{"compound": "zincblende SiGe", "system": "Ta_Si defect, an ordered alloy, charge -1, spin 1, about Td symmetry, nucleus: Si with 4 Ge at 2.39 to 2.40 Å, 3.96 Å from the atom with the most spin, mean of 12 alike", "method": "PBEsol on HSE06 geometries", "remark": "the isotropic part lacks core polarization", "²⁹Si Fermi contact term [MHz]": -31.1, "anisotropic HF interaction constant b for ²⁹Si (defined by A∥ = a + 2b) [MHz]": -0.68}
{"compound": "Be/Zr co-doped rocksalt AlN with 16.7% Be and 16.7% Zr on the cation sites", "system": "stress-free, one quasi-random Al32Be8Zr8N48 cell", "method": "GGA-PBEsol", "remark": "not checked against measurements", "unit-cell dimension a [Å]": 4.158}
{"compound": "amorphous In-Ga-Zn oxide (In:Ga:Zn = 2:3:1)", "system": "In atom (bonded to 5 O at 2.04 to 2.14 Å), defect-free, quenched sample 4", "method": "HSE06 on r²SCAN geometries", "remark": "such values missed their lab check, which had only other elements; a learned potential made the glass", "¹¹⁵In quadrupolar coupling constant C_Q [MHz]": 187}
{"compound": "gas-phase abstraction Mo((CH3)3CN)2Cl2 + H → Mo((CH3)3CN)2Cl + HCl", "method": "ωB97M-V//ωB97X-D3(BJ)", "κ_Eck at 100 °C for the highest-lying TS": 1, "κ_Eck at 200 °C for the highest-lying TS": 1, "κ_Eck at 300 °C for the highest-lying TS": 1, "κ_Eck at 400 °C for the highest-lying TS": 1}
{"compound": "CuCl (110)", "system": "reaction Cu* + Cl* + CH4(g) → Cu(CH3)* + HCl(g) at a top Cu atom (originally bonded to 3 Cl), 1.60 nm² cell", "method": "rev-vdW-DF2//r²SCAN+rVV10", "remark": "not checked against measurements; the whole slab distorted, so it may not be the real surface", "reaction energy of ligand uptake [eV]": 1.73}
{"compound": "Σ7 (321) symmetric tilt boundary about [-111] in CsCl-type NiAl with manganese in place of nickel", "system": "3.26 solute atoms per nm²", "method": "LDA + Landauer transport", "remark": "the same calculation in r2SCAN missed its lab check on pure metals' clean boundaries; the functionals differ widely on the added resistance; what a magnetic solute adds depends strongly on the functional; may not be converged", "RA_↑ [fΩ m²]": 1.33, "specific resistance, ↓ spin channel only [fΩ m²]": 2.04}
{"compound": "gas-phase ion-pair formation e⁻ + Mn(EtCp)(OH) → Mn(EtCp)⁺ + OH⁻ + e⁻", "method": "B2GP-PLYP-D3(BJ)//ωB97X-D3(BJ)", "remark": "not checked against measurements", "thermodynamic energy threshold E_thr at 0 K [eV]": 9.01}
{"compound": "substitutional gold on an zirconium site in a-Ru50Zr50", "system": "mean over sites", "method": "r²SCAN", "remark": "not checked against measurements; a learned potential made the glass; only 1 site gave a value; sites were chosen for an easy hop of the host's atom", "E_bind to an adjacent Zr vacancy (> 0 for attraction) [eV]": 0.15}
{"compound": "HfZrO4", "space_group": "Pc, monoclinic", "system": "Sb_Hf defect, polar orthorhombic phase, Hf and Zr in alternate (001) planes, charge 0, spin 1/2, about C1 symmetry, nucleus: O with 1 Hf at 2.06 Å, 1 Sb at 2.08 Å and 1 Zr at 2.19 Å, 2.08 Å from the atom with the most spin", "method": "HSE", "remark": "this charge is never the stable one", "local p-channel spin population (PAW-sphere projection) [electrons]": 0.054}
{"compound": "RC of the gas-phase protolysis Pt(acac)2 + CH3CH(CH3)OH -> Pt(CH3CH(CH3)O)(acac) + Hacac", "system": "singlet; Hacac: acetylacetone (enol), acac: acetylacetonate", "method": "ωB97X-D3(BJ)", "ΔS with respect to the free reactants at 298 K and 1 bar [J/(mol K)]": -158.5, "Hirshfeld fragment charge (first reactant) [e]": 0.08}
{"compound": "zincblende GaAs", "system": "nearest-neighbor Zn_Ga–V_As pair, charge +1, spin 1/2, about Cs symmetry, nucleus: Zn with 3 As at 2.39 Å, part of the defect, 4.26 Å from the atom with the most spin", "method": "PBEsol on HSE06 geometries", "remark": "this charge is never the stable one; the isotropic part lacks core polarization", "a_iso(⁶⁷Zn) [MHz]": 1.65, "axial hyperfine parameter b(⁶⁷Zn) (where A∥ = a + 2b) [MHz]": 1.26}
{"compound": "Ga/Gd co-doped rocksalt AlN with 12.5% Ga and 12.5% Gd on the cation sites", "system": "stress-free, one quasi-random Al36Ga6Gd6N48 cell", "method": "HSE06 on r²SCAN+rVV10 geometries", "remark": "not checked against measurements; 4f levels left out", "E_VBM − E_VBM(wurtzite), aligned at the anions [eV]": 0.66, "lowest unoccupied level relative to that of the wurtzite phase, aligned at the anions [eV]": -0.06}
{"compound": "amorphous ternary oxide containing gallium and zinc in a mole ratio of 2 to 1", "system": "Ga atom (bonded to 4 O; 3.34 Å from the defect) at an O vacancy holding one H (charge -1; as H on metal; the missing O was bonded to 2 Ga and 2 Zn; nearest metals Ga at 1.6 Å, Ga at 2.1 Å, Zn at 2.4 Å, Zn at 3.3 Å and Zn at 3.4 Å)", "method": "r²SCAN", "remark": "not checked against measurements; a learned potential made the glass; metals trap two of the electrons; includes a lasting rearrangement of the glass; without the cell's charged background, about 0.2 eV higher per unit of positive charge; with the core hole its sign may differ", "Ga 1s XPS binding energy shift (initial-state approximation) referenced to the mean of all Ga sites in the defect-free film [eV]": -0.25, "initial-state Ga 1s core-level binding energy shift relative to the same atom in the defect-free structure [eV]": -0.01}
{"compound": "HF(aq) cleavage of the Si-O linkage in SiF3-OAl(OH)3⁻, a cluster representing Al silicate", "system": "3 further explicit waters, etchant at 1 mol/L, associative path", "method": "ωB97M-V/C-PCM//B3LYP-D4", "remark": "this method missed its lab check; includes the metal's uptake of water; the metal may hold too few waters; forms with a further bridge, which can be much lower, were left out", "ΔG(INT3, adduct) vs. separated reactants at 25 °C [kJ/mol]": -15.2, "free energy of the adduct INT4 relative to the isolated reactants at 25 °C [kJ/mol]": -5.3, "free-energy difference at 25 °C (fifth transition state, with Si–O cleavage, minus separated reactants) [kJ/mol]": 17.3, "free energy of the product complex with respect to the isolated reactants at 25 °C [kJ/mol]": 1.6}
{"compound": "tetragonal (P42/nmc) Hf0.5Zr0.5O2 with La on 6.25% of the cation sites, Y on 6.25% of the cation sites and compensating vacancies on 3.12% of the O sites", "system": "stress-free, one quasi-random Hf14Zr14La2Y2O62 cell", "method": "r²SCAN+rVV10", "remark": "not checked against measurements", "mean optical dielectric constant": 4.83}
{"compound": "tetragonal TiTaN2", "space_group": "I41/amd, tetragonal", "system": "added Sb atom, an ordered alloy, having taken the site of one N, which it pushed off", "method": "r²SCAN", "partial charge on antimony from Bader analysis [e]": -0.92, "Sb magnetic moment [Bohr magnetons]": 0, "V_rel [Å^3]": 34.8, "minimum Sb-Ti distance [Å]": 2.45, "minimum Sb-Ta distance [Å]": 2.53, "minimum Sb-N distance [Å]": 2.74}
{"compound": "La,P co-doped antipolar orthorhombic Pbca Hf0.5Zr0.5O2 with 6.25% La and 6.25% P on the cation sites", "system": "stress-free, one quasi-random Hf14Zr14La2P2O64 cell", "method": "r²SCAN", "remark": "not checked against measurements", "shortest lattice parameter of the pseudocubic cell [Å]": 5.125, "intermediate pseudocubic lattice parameter [Å]": 5.139, "longest pseudocubic lattice parameter [Å]": 5.271}
{"compound": "interstitial H in amorphous In-Ga-Zn oxide (In:Ga:Zn = 1:4:1)", "system": "174-atom sample no. 6", "method": "HSE", "remark": "a learned potential made the glass; the activation energy is too high, to judge by measurements", "long-range migration enthalpy Em from the ground-state site, q = +1 [eV]": 1.37}
{"compound": "tetragonal Al3Hf", "space_group": "I4/mmm, tetragonal", "system": "D022 structure", "method": "RPBE on rescaled r²SCAN geometries", "remark": "not checked against measurements", "bulk Sharvin conductance per unit area in the [11-1] direction at 300 K [×10¹⁵ S/m²]": 0.474}
{"compound": "sphalerite (ZnS)", "system": "nearest-neighbor V_S–V_Zn pair, charge -2, atom: Zn with 3 S at 2.44 to 2.47 Å and 2 Zn at 2.82 Å, 1.8 Å from the defect", "method": "r²SCAN", "ground-state Bader charge of Zn [e]": 0.66, "change in Zn Bader charge relative to the perfect crystal [e]": -0.28}
{"compound": "SiO2", "system": "recoiling O atom, α-quartz structure, bonded to 2 Si, 180-atom cell at 0 K, kicked about 3° off [10-10], 28° from pointing at a bonded neighbour, on a line that passes 0.8 Å from the Si atom 1.4 Å ahead", "method": "r²SCAN molecular dynamics", "maximum excursion d_max of the primary knock-on atom (PKA) following a recoil of 32.6 eV [Å]": 2.85, "maximum excursion d_max of the primary knock-on atom (PKA) following a recoil of 35.7 eV [Å]": 3.40, "maximum excursion d_max of the primary knock-on atom (PKA) following a recoil of 39.1 eV [Å]": 4.55, "maximum excursion d_max of the primary knock-on atom (PKA) following a recoil of 42.8 eV [Å]": 5.18}
{"compound": "bulk CdF2", "space_group": "Fm-3m", "system": "etch reaction CdF2(s) + NH3(g) → CdF2(NH3)(g)", "method": "rev-vdW-DF2//r²SCAN+rVV10", "remark": "only r2SCAN+rVV10 has a lab check's verdict", "ΔE_overall per atom removed [eV]": 1.81}
{"compound": "hexagonal Ru", "space_group": "P63/mmc, hexagonal", "system": "in shear on (11-22) along [-1-123], other stresses relaxed", "method": "GGA-PBEsol", "remark": "past the first instability in r2SCAN", "true shear stress τ at γ = 10.5% [GPa]": 21.9, "true shear stress τ at γ = 12.2% [GPa]": 24.0, "true shear stress τ at γ = 14% [GPa]": 25.4, "true shear stress τ at γ = 15.2% [GPa]": 25.6, "true shear stress τ at γ = 17.5% [GPa]": 24.6}
{"compound": "the aqueous cleavage of the Al-N bond of Al(OH)2(H2O)-NHAl(OH)2(H2O) (a cluster model of AlN) by HF2⁻", "system": "3 further explicit waters, etchant at 1 mol/L, a path on which the metal first binds the new group", "method": "r²SCAN-D4/SMD//B3LYP-D4", "remark": "this method missed its lab check; includes the metal's uptake of water; the metal may hold too few waters; forms with a further bridge, which can be much lower, were left out", "free energy of the product complex with respect to the isolated reactants at 25 °C [kJ/mol]": -120.9}
{"compound": "one Re atom on free-standing monolayer 1H-MoS2 with Re in place of one Mo", "method": "rev-vdW-DF2 on r²SCAN+rVV10 geometries", "remark": "not checked against measurements; assumes that the spin changes freely", "permeation barrier across the sheet, referenced to the landing site [eV]": 2.77}
{"compound": "short-circuited Ru(0001)/ZrO2(111)/Ru(0001) capacitor with a polar Pca2_1 film", "system": "6 cation planes thick, hcp Ru strained to fit the film, abrupt single-domain model, polarization counted from cubic fluorite, with 1/2 O removed and 1/2 N added for each outermost cation at its top interface, polarized toward the top interface", "method": "RPBE on r²SCAN+rVV10 geometries", "remark": "the same calculation in HSE06 missed its lab check", "electron barrier height for polarization directed away from the interface [eV]": 1.40, "conduction-band offset from the electrode Fermi level (P toward the interface) [eV]": 1.28, "Φp (P pointing away from the interface) [eV]": 2.52, "hole Schottky barrier height with polarization pointing toward the interface [eV]": 2.63}
{"compound": "an extra Sc atom in hydrogenated amorphous silicon carbide (SiC:H) with 42% H", "system": "charge +1, mean over cells' lowest sites", "method": "r²SCAN", "remark": "the glass is a bond-switching model", "total magnetization [Bohr magnetons]": 0.0}
{"compound": "W(NtBu)2(NMe2)2 adsorbed on bare Pt(111)", "system": "coverage 0.60 per nm², intact", "method": "r²SCAN+rVV10", "remark": "this method missed its lab check", "electronic adsorption energy ΔE_ads, exothermic negative [eV]": -4.00}
{"compound": "adsorbed SiI3OCH(CH3)2 on Si/Ti-terminated Ti5Si3(0001)", "method": "detailed balance with unit sticking on rev-vdW-DF2", "remark": "this method missed its lab check on binding energies; the program warned about an electronic state; an adsorbate has partly split", "log10 k_des (s⁻¹) at 200 °C": -16.0, "log10 k_des (s⁻¹) at 300 °C": -9.9, "log10 k_des (s⁻¹) at 400 °C": -5.8}
{"compound": "pristine (010) facet of β-phase Ga2O3", "system": "surface Ga atom (bonded to 3 O, and to F of the adsorbate; 0.1 Å above the adsorbate-free surface's top heavy atom) beside reacted MoF6 (split into F4Mo (on Ga and O) and 2 × F (on Ga)), coverage 0.73 per nm²", "method": "PBEsol ΔSCF on r²SCAN+rVV10 geometries", "remark": "its lab check passed, but had no case like this; the surface is metastable, as it has a lower form; its calibration, in a metal, may not carry over; other products may be lower", "Ga 2p3/2 binding energy (referenced to the vacuum level of the adsorbate-free surface, calibrated to one measured line) [eV]": 1122.44}
{"compound": "gaseous SbH2(NHtBu)", "system": "name: (tert-butylamido)dihydridoantimony", "method": "ωB97X-D3(BJ)", "center-to-ligand d_min(Sb–H) [Å]": 1.705, "maximum Sb–H distance (central atom to ligand) [Å]": 1.715, "Sb–N interatomic distance [Å]": 2.015, "bond angle ∠(H–Sb–H) [deg]": 91, "minimum H-Sb-N angle [deg]": 96, "maximum H-Sb-N angle [deg]": 100}
{"compound": "gaseous In(NHMe)3", "system": "name: tris(methylamido)indium", "method": "binary-encounter-Bethe (BEB) theory on G0W0 levels//ωB97X-D3(BJ)", "remark": "this method missed its lab check", "peak electron-impact total ionization cross section (TICS) [Å²]": 22.2}